{"formula": "CdAl4As4Se", "sg": "R3m", "case": "at 600 K", "xc": "r2SCAN meta-GGA", "lattice thermal conductivity [W/(m K)]": 7.0, "isotopically pure lattice thermal conductivity [W/(m K)]": 7.0, "lattice thermal conductivity in 100 nm grains [W/(m K)]": 4.8, "lattice thermal diffusivity [mm²/s]": 4.2, "isochoric heat capacity [MJ/(m³ K)]": 1.69, "heat capacity weighted anharmonic linewidth percent of frequency": 1.5}
{"formula": "CuSr2O2Br", "sg": "R-3m, No. 166", "case": "T = 600 K", "xc": "r2SCAN meta-GGA", "lattice thermal conductivity [W/(m K)]": 2.4, "isotopically pure lattice thermal conductivity [W/(m K)]": 2.4, "lattice thermal conductivity in 100 nm grains [W/(m K)]": 2.0, "lattice thermal diffusivity [mm²/s]": 1.3, "isochoric heat capacity [MJ/(m³ K)]": 1.79, "heat capacity weighted anharmonic linewidth percent of frequency": 3.8}
{"formula": "BaGeTeO6", "sg": "P312, No. 149", "case": "T = 300 K", "xc": "r2SCAN meta-GGA", "lattice thermal conductivity [W/(m K)]": 8.2, "isotopically pure lattice thermal conductivity [W/(m K)]": 8.4, "lattice thermal conductivity in 100 nm grains [W/(m K)]": 5.8, "lattice thermal diffusivity [mm²/s]": 4.0, "isochoric heat capacity [MJ/(m³ K)]": 2.07, "heat capacity weighted anharmonic linewidth percent of frequency": 1.1}
{"formula": "2H-MoSeS", "sg": "P63mc", "case": "at 600 K", "xc": "r2SCAN+rVV10", "lattice thermal conductivity (a) [W/(m K)]": 33, "lattice thermal conductivity (b) [W/(m K)]": 33, "lattice thermal conductivity (c) [W/(m K)]": 1.7}
{"formula": "Y2VO8P", "sg": "I-4m2, No. 119", "case": "T = 300 K", "xc": "r2SCAN meta-GGA", "lattice thermal conductivity (a) [W/(m K)]": 8.0, "lattice thermal conductivity (b) [W/(m K)]": 8.0, "lattice thermal conductivity (c) [W/(m K)]": 11}
{"formula": "ordered Hg0.25Zn0.75Se", "sg": "Pmn21, No. 31", "case": "T = 300 K", "xc": "r2SCAN+rVV10", "lattice thermal conductivity (a) [W/(m K)]": 2.8, "lattice thermal conductivity (b) [W/(m K)]": 2.3, "lattice thermal conductivity (c) [W/(m K)]": 2.7}
{"formula": "Sr3B2S6", "sg": "C2/c, No. 15", "case": "T = 300 K", "xc": "r2SCAN meta-GGA", "lattice thermal conductivity (a) [W/(m K)]": 1.8, "lattice thermal conductivity (b) [W/(m K)]": 1.5, "lattice thermal conductivity (c) [W/(m K)]": 1.4}
{"formula": "perovskite GaYO3", "case": "T = 300 K", "xc": "r2SCAN meta-GGA", "lattice thermal conductivity [W/(m K)]": 7.2, "isotopically pure lattice thermal conductivity [W/(m K)]": 7.3, "lattice thermal conductivity in 100 nm grains [W/(m K)]": 4.9, "lattice thermal diffusivity [mm²/s]": 2.4, "isochoric heat capacity [MJ/(m³ K)]": 2.95, "heat capacity weighted anharmonic linewidth percent of frequency": 2.3}
{"formula": "Mn2PdO6", "sg": "C2/m", "case": "at 600 K", "xc": "r2SCAN+U+rVV10", "lattice thermal conductivity (a) [W/(m K)]": 28, "lattice thermal conductivity (b) [W/(m K)]": 70, "lattice thermal conductivity (c) [W/(m K)]": 22}
{"formula": "CuAl2O4", "sg": "I41/amd", "case": "at 300 K", "xc": "r2SCAN meta-GGA", "lattice thermal conductivity (a) [W/(m K)]": 6.0, "lattice thermal conductivity (b) [W/(m K)]": 6.0, "lattice thermal conductivity (c) [W/(m K)]": 6.4}
{"formula": "magnesium zirconium trioxide", "sg": "R-3, No. 148", "case": "T = 600 K", "xc": "r2SCAN meta-GGA", "lattice thermal conductivity (a) [W/(m K)]": 4.3, "lattice thermal conductivity (b) [W/(m K)]": 4.3, "lattice thermal conductivity (c) [W/(m K)]": 4.2}
{"formula": "FeCd2GeO4", "sg": "P1, No. 1", "case": "T = 300 K", "xc": "r2SCAN+U", "lattice thermal conductivity [W/(m K)]": 1.2, "isotopically pure lattice thermal conductivity [W/(m K)]": 1.2, "lattice thermal conductivity in 100 nm grains [W/(m K)]": 1.1, "lattice thermal diffusivity [mm²/s]": 0.48, "isochoric heat capacity [MJ/(m³ K)]": 2.51, "heat capacity weighted anharmonic linewidth percent of frequency": 7.3}